Computed values

Formula	Symmetry	Case	Functional	Bandgap computed using the RPBE functional [eV]
La₃YI₂O₁₂Cl₂	P2₁2₁2	compare: mixture	RPBE	2.28
TlSe-type InGaTe₂	-	compare: elements	RPBE	0.14